First-principles data

the TaN(10-11) surface reaction Ta(NH)Br4* → Ta(NH)Br3* + Br* (ε phase, N-terminated slab) was studied in RPBE//rev-vdW-DF2 (remark: this method puts whole depositions too far uphill), where its reaction energy (each species adsorbed separately) equals -1.00 eV.
Within r2SCAN meta-GGA, Cl incorporated on the As sublattice (ClAs) in zinc-blende boron monoarsenide is found to have a distance from the Cl atom to its nearest neighbour, B (charge +2) of 2.21 Å and a displacement of the Cl atom from the lattice site (charge +2) of 0.06 Å.
A Ga atom (neighbours O at 1.85, 1.86 and 1.97 Å; H at 1.55 Å; nearest metal Ga at 2.99 Å; 1.55 Å from the defect) at interstitial H (charge -1; as H on metal; nearest metals Ga at 1.6 Å, Zn at 2.9 Å, Ga at 3.2 Å, In at 3.2 Å and Ga at 3.3 Å) in amorphous InGaZnO4 was studied in LAK on r²SCAN geometries (remark: such values missed their lab check; a learned potential made the glass; usually not the lowest form at this charge), where its quadrupole coupling C_Q of ⁷¹Ga equals 36.7 MHz and its field-gradient asymmetry η equals 0.42.
Within LAK, O_N in the TiN(001)/a-Ta2O5/TiN(001) stack with 5.2 excess O per nm² (electrode side of interface 1, 4.3 Å from the interface, 6 Ti neighbours, 8.6×10¹³ /cm²) (remark: one site in one model; not checked against measurements) is found to have a formation energy at the electrode's Fermi level (against O2 molecules and N2 molecules) of -1.63 eV.
Within r²SCAN+rVV10, tetragonal (P42/nmc) Hf0.5Zr0.5O2 with Sc on 12.5% of the cation sites and compensating vacancies on 3.12% of the O sites (stress-free, one quasi-random Hf14Zr14Sc4O62 cell) is found to have a density of 7.811 g/cm³ and an effective polar phonon frequency of 217 cm-1.
wurtzite GaN alloyed with Mg and Sn at 25% and 25% of the cation sites, respectively (fully relaxed, single Ga24Mg12Sn12N48 SQS) was studied in r2SCAN meta-GGA (remark: not checked against measurements), where its static permittivity perpendicular to c (at fixed strain) equals 10.44 and its static permittivity along c (at fixed strain) equals 11.76.
A C atom (in C4H10Al; bonded to 2 H, C and Al, and to Ir of the surface) of reacted AlEt3 (split into C4H10Al (on Ir and O) and C2H5 (on O)) on 0.25 ML O(fcc)/Ir(111)-(2×2) (coverage = 0.98/nm2) was studied in r²SCAN ΔSCF on r²SCAN+rVV10 geometries (remark: its lab check passed, but had no case like this; other products may be lower), where its core-level C 1s binding energy (from the Fermi level, calibrated to one measured line) equals 283.74 eV.
The band of the Hf-O stretch of OH bonded to Hf (mixed with the motion of the slab's own bonds; the highest in wavenumber of 3 such; one mode per cell) at the reacting site before the step Hf-O-H* + HfCl4 → Hf-O-HfCl3* + HCl (earlier: HfCl4 binds at O-H and loses Cl as HCl, then H2O replaces the grafted group's Cl with OH, releasing HCl (three times)) on α-cristobalite SiO2(101) with a single-silanol density of 4.9 nm⁻² (lateral cell size 1.6 nm²) was studied in GGA-PBEsol, where its mean length of the stretching bonds equals 1.914 Å.
Within HSE06 hybrid DFT, the N–vacancy complex (NO–VO) in ordered Hf0.5Zr0.5O2 (space group No. 7) (polar orthorhombic phase, Hf and Zr in alternate (001) planes, charge 0, spin 1/2, on the O site with 1 Hf and 2 Zr at a mean 2.11 Å and the O site with 2 Hf and 2 Zr at a mean 2.19 Å, about C1 symmetry, nucleus: Hf with 5 O at 2.08 to 2.19 Å and 1 N at 2.13 Å, 3.93 Å from the atom with the most spin) (remark: the isotropic part lacks core polarization) is found to have a principal ¹⁷⁷Hf hyperfine value (smallest in size) of 47.7 MHz, a principal ¹⁷⁷Hf hyperfine value (middle in size) of 49.6 MHz and a principal ¹⁷⁷Hf hyperfine value (largest in size) of 68.9 MHz.
Within r²SCAN + SOC + Boltzmann transport with a constant mean free path, Ta5Ge3 (space group No. 140) (after r2SCAN structural relaxation) (remark: the same calculation in r2SCAN missed its lab check; the mean Hall coefficient's sign depends on the scattering that is assumed) is found to have an ordinary weak-field Hall coefficient at 295 K (negative if electron-like) (field along a) of -6.21 ×10⁻¹⁰ m³/C, an ordinary weak-field Hall coefficient at 295 K (negative if electron-like) (field along c) of -1.15 ×10⁻¹⁰ m³/C and an ordinary weak-field Hall coefficient at 295 K (negative if electron-like) (averaged over directions) of -4.53 ×10⁻¹⁰ m³/C.
Sb incorporated on the Ge sublattice (SbGe) in tetragonal germanium oxide (direction-averaged, defect charge +1, carrier-phonon scattering not included) was studied in HSE06 (partly with r²SCAN force constants) + T-matrix and Boltzmann transport (remark: the same calculation in r2SCAN missed its lab check on dopants that give free carriers; the defect's scattering is probably a little low), where its lattice thermal conductivity at 300 K (1e17 defects/cm³) equals 52.5 W/(m K), its lattice thermal conductivity at 300 K (1e18 defects/cm³) equals 52.4 W/(m K), its lattice thermal conductivity at 300 K (1e19 defects/cm³) equals 51.9 W/(m K), its lattice thermal conductivity at 300 K (1e20 defects/cm³) equals 48.1 W/(m K) and its lattice thermal conductivity at 300 K (1e21 defects/cm³) equals 32.8 W/(m K).
Within HISS, N on O's site in amorphous In-Ga-Zn oxide (In:Ga:Zn = 10:1:1) (at an O site originally bonded to Ga at 1.84 Å, In at 2.04 Å, In at 2.14 Å) (remark: a learned potential made the glass; not checked against measurements, and a related check on crystals missed; a single hole may be bound too weakly; one site in one model) is found to have an effective correlation energy U of 0.14 eV.
Within ωB97M(2)//PBE0-D3(BJ), the gas-phase reaction PhEt → cyclo[C(CHCH3)CHCHCHCHCH] + H (PhEt: ethylbenzene) (remark: not checked against measurements) is found to have a reaction enthalpy at 298 K of 370.4 kJ/mol.
Within r2SCAN meta-GGA, a Zn atom (bonded to 4 O; 2.60 Å from the defect) at interstitial H (charge +1; as a hydroxyl; nearest metals Zn at 2.3 Å, Zn at 2.6 Å, Zn at 2.6 Å, In at 2.7 Å and In at 2.8 Å) in amorphous In-Ga-Zn oxide (In:Ga:Zn = 1:1:2) (remark: not checked against measurements; a learned potential made the glass; without the cell's charged background, about 0.2 eV higher per unit of positive charge; with the core hole its sign may differ) is found to have an initial-state Zn 1s binding-energy shift (relative to its element's mean in the defect-free film) of 0.17 eV and an initial-state Zn 1s binding-energy shift (relative to the same atom without the defect) of -0.05 eV.
the CO + O⁻ channel of DEA to gaseous CO2 was studied in PBE0-D3(BJ)//ωB97X-D3(BJ) (remark: not checked against measurements), where its thermochemical threshold energy at 0 K equals 4.35 eV.
dissociative ionization of gas-phase SiFClI2 by electron impact to give SiFClI⁺ + I + 2e⁻ was studied in PBE0-D3(BJ)//ωB97X-D3(BJ) (remark: not checked against measurements), where its thermochemical threshold energy at 0 K equals 10.97 eV.
Within HSE06//r²SCAN+rVV10, the removal of one surface atom as NH3(g) on OH/H2O-terminated GaN(0001) (3:1, one ligand on every top Ga) after HCl adsorption at 5.7 nm⁻² (lateral cell area of 1.05 nm²) (remark: not checked against measurements; a rebuilt layer, which a real surface needn't reach; an upper bound; the polar slab has an unscreened field; the starting surface has a lower form) is found to have a removal energy (at the easiest site found, with any ligands taken from the surface) of 0.95 eV.
An O atom (bonded to 2 In and 1 Ga; to 1 In and 2 Ga without the defect; 2.09 Å from the defect) at interstitial H (charge -1; as a hydroxyl; nearest metals Ga at 2.4 Å, In at 2.6 Å, In at 2.7 Å, Ga at 2.8 Å and Ga at 2.9 Å) in amorphous In-Ga mixed oxide with a molar In-to-Ga ratio of 1:1 was studied in LAK on r²SCAN geometries (remark: such values missed their lab check; a learned potential made the glass; the structure isn't a minimum in HSE06; metals trap two of the electrons, and in HSE06 such forms are almost never as stable as charge +1; includes a lasting rearrangement of the glass), where its quadrupole coupling C_Q of ¹⁷O equals 5.27 MHz.
Within r2SCAN meta-GGA, the Cu interstitial (Cu_i) in tetragonal rutile tin(IV) oxide (remark: the spin is unsure; a lower state may be missing) is found to have a unpaired electrons (charge +2) of 1, a unpaired electrons (charge +1) of 0.0 and a local moment on the Cu atom (charge +2, in its PAW sphere) of 0.62 μB.
Within RPBE on rescaled r²SCAN geometries, an unsupported (100) film with a thickness of 0.66 nm, made of cobalt monosilicide (space group No. 198) (12 atomic layers thick, both Co/Si surface layers 1.32 Å above the subsurface Co/Si layer as cut) (remark: functionals differ widely on its moments) is found to have a largest atomic magnetic moment of 0.80 μB, a lowest atomic magnetic moment (negative if opposed to the largest) of -0.01 μB and a net sum of the atomic magnetic moments (per 12-atom cell) of 2.48 μB.
Within RPBE, the Zr adatom on Al-terminated D023 Al3Zr(103) (unreconstructed surface, lowest-energy termination) (remark: the same calculation in r2SCAN missed its lab check on pure metals' adatoms; its lowest form is Zr on Al's site plus Al adatom; a lower path may exist; a lower form of the defect may exist; uses lower magnetic states in which it wasn't relaxed; this ideal face wouldn't be stable in equilibrium) is found to have a migration barrier (across [010]) of 1.78 eV, an activation energy of diffusion, formation plus migration (across [010], stoichiometric crystal at 300 °C) of 2.68 eV and a saddle-point energy relative to the unreconstructed defect (across [010]) of 1.74 eV.
the aqueous ligand substitution [VF4(H2O)2]⁻ + F⁻ → [VF5(H2O)]²⁻ + H2O was studied in LC-ωPBE-D3(BJ)/SMD//B3LYP-D4 with no outer waters (remark: the same calculation in ωB97M-V/SMD missed its lab check; the method's mean absolute error on like measurements is 8.8 log units), where its log10 of the binding constant at 25 °C equals 8.7.
The reaction Al* + F* + Hacac(g) → Al(acac)* + HF(g) at a top Al atom (originally bonded to 3 O and 3 F) on F-terminated α-Al2O3(0001) (15.3 F/nm²) (lateral cell area of 1.37 nm²) was studied in ωB97M-V//r²SCAN+rVV10 (remark: not checked against measurements), where its reaction energy of the ligand's uptake equals 1.31 eV.
a single O-for-Ni substitution 2.1 Å under the mixed Al–Ni termination of NiAl(110) (O moves off-site on relaxation) was studied in rev-vdW-DF2 (remark: metastable, as the impurity lies lower away from the site), where its height of O above the clean surface's top atoms equals -2.17 Å, its displacement of O from the lattice site equals 1.17 Å, its distance from O to the nearest Al equals 1.96 Å, its distance from O to the nearest Ni equals 2.00 Å, its Bader charge of O equals -1.67 e and its largest displacement of a host atom equals 0.29 Å.
An In atom (neighbours O at 2.10, 2.16, 2.16, 2.27 and 2.36 Å; H at 1.84 Å; nearest metal Ga at 2.85 Å; 1.84 Å from the defect) at an O vacancy holding two H (charge 0; as two H on metals; the missing O was bonded to 3 In and 1 Zn; nearest metals Zn at 2.1 Å, In at 2.2 Å, In at 2.3 Å, In at 2.5 Å and Zn at 3.1 Å) in amorphous InGaZnO_x (In/Ga/Zn molar ratio 4/2/3) was studied in r2SCAN meta-GGA (remark: not checked against measurements; a learned potential made the glass; with the core hole its sign may differ), where its initial-state In 1s binding-energy shift (relative to its element's mean in the defect-free film) equals 0.29 eV and its initial-state In 1s binding-energy shift (relative to the same atom without the defect) equals 0.60 eV.
S migration by the vacancy mechanism in wurtzite AlN (space group P63mc) (path: the lowest for long-range travel within one plane, on N's site, paired with a vacancy of N, charge +2) was studied in r2SCAN meta-GGA (remark: the pair may not be bound; a rival form or path lies close; a doubtful electronic state; not checked against measurements), where its migration barrier at a hydrostatic volume change of -1.5% equals 4.728 eV, its migration barrier at a hydrostatic volume change of +1.5% equals 4.630 eV, its migration barrier at -2% biaxial strain in the (001) plane equals 4.769 eV, its migration barrier at +2% biaxial strain in the (001) plane equals 4.585 eV, its migration barrier at -1% strain under uniaxial stress along [100] in the most favourable orientation equals 4.585 eV and its migration barrier at +1% strain under uniaxial stress along [100] in the most favourable orientation equals 4.598 eV.
Within rev-vdW-DF2, WCl5 on an initially clean (100) surface of TiN (molecular adsorption, coverage 0.86 nm⁻²) (remark: the same calculation in r2SCAN+rVV10 missed its lab check) is found to have an adsorption energy (negative if bound) of -5.18 eV.
C on the N site at the 180° domain boundary on the (21-30) plane in wurtzite AlN (inversion domain boundary (IDB*) stepping via migration of its kinks, kink spacing 2½ cells, +2% biaxial strain normal to the polar axis, q = -1, 82 Å² of wall per defect) was studied in r²SCAN on r²SCAN+rVV10 geometries (remark: not checked against measurements), where its barrier for the same area of wall without the defect equals 0.843 eV.
Within LAK on r²SCAN geometries, a Zn atom (bonded to 4 O and 1 H; to 5 O without the defect; 1.93 Å from the defect) at an O vacancy holding one H (charge -1; as H on metal; the missing O was bonded to 2 Ga and 2 Zn; nearest metals Ga at 1.4 Å, Ga at 1.7 Å, Ga at 2.1 Å, Ga at 3.0 Å and Ga at 3.6 Å) in amorphous Ga-Zn mixed oxide with a molar Ga-to-Zn ratio of 5:1 (remark: such values missed their lab check; a learned potential made the glass; metals trap two of the electrons, and in HSE06 such forms are almost never as stable as charge +1) is found to have a quadrupole coupling C_Q of ⁶⁷Zn of -12.2 MHz.
4H-SiC (P63mc) with As on 2.78% of the Si sites (1.3×10²¹ cm⁻³) (periodic array of neutral dopants, site beside 4 C (quasi-cubic), at the undoped r2SCAN lattice, site symmetry 3m, no spin-orbit coupling) was studied in HSE06 on r²SCAN geometries (remark: this method missed its lab check; another form is close in energy, and other methods may prefer it), where its computed change in the band gap on doping (between the host-like band edges) equals -0.050 eV.
Within transition-state theory on r²SCAN+rVV10, one CO2 molecule in phosphosilicate glass with one P to eight Si (modelled as Si32P4O74) (at one cell's bottleneck, centred 2.02 Å from the nearest atom of the undisturbed glass, closest contact C to O 2.46 Å) (remark: not checked against measurements; the glass is a bond-switching model; bonds of the glass change; may hold only below about 10^4 Pa; what the saddle joins is unconfirmed; the barrier is only a lower bound for its path; uncertain by an order of magnitude or more; a real film may be far more permeable) is found to have a log10 of the permeability in mol/(m s Pa) (that cell's, dilute gas, 25 °C) of -31.9.
Within HSE06 hybrid DFT, As incorporated on the O sublattice (AsO) in cubic strontium titanium oxide is found to have a distance from the As atom to its nearest neighbour, Ti (charge -1) of 2.25 Å and a displacement of the As atom from the lattice site (charge -1) of 0.19 Å.